Computed values

| crystal | space group | case | functional | calculated band-gap energy [eV] | lab value |
|---|---|---|---|---|---|
| cubic perovskite YAlO3 | - | - | HSE06@PBE | 4.67 | - |
| trigonal ordered Cd0.5Zn0.5Te | P3m1 | +1.6% (0001) biaxial strain, out-of-plane dimension fixed | PBEsol | 0.73 | - |
| cubic Cs2LiGaCl6 (cesium lithium gallium chloride) | Fm-3m | - | PBEsol | 2.51 | - |
| orthorhombic C1 O8 Si3 | Cmmm | - | HSE06@PBE | 4.14 | - |
| SnMgO2 (tin magnesium oxide) | - | sheet | GLLB-SC | 4.00 | - |
| Hg2ZnSTe2 | P3m1 | - | HSEsol | 0.00 | - |
| orthorhombic F1 N1 Nb1 | Cmmm | - | PBEsol | 0.00 | - |
| rhombohedral BiI3 | - | - | HSE06@PBE | 2.99 | optical gap = 1.81 eV (298 K, absorption edge, 200 um thick, optical transmission) |
| orthorhombic Fe3C (iron carbide) | Pnma | biaxial ε_∥ = -1.5%, (100) plane | LDA | 0.00 | unstrained Fe3C (Pnma): band gap = 0 eV (a metal, no gap) |
| TiO2-B | - | biaxial ε_∥ = -3%, (001) plane | PBE | 2.89 | TiO2 (TiO2 (B), C2/m): band gap = 3.0 eV (n-type) |
| 2H-WSe2 | - | - | B3PW91 | 1.92 | band gap = 1.2 eV (2H, bulk, indirect) |
| trigonal ordered MoSe0.5Te1.5 | P3m1 | - | LDA | 0.39 | - |